compound, symmetry, system, theory, remark, "formation energy relative to the most stable B site in the extreme Si-rich limit, where a native defect has zero formation energy [eV]"
NbSi2, P6222, off-center B on Nb's site, RPBE, "not checked against measurements; only metastable, as the same atoms are lower as a pair", 0.97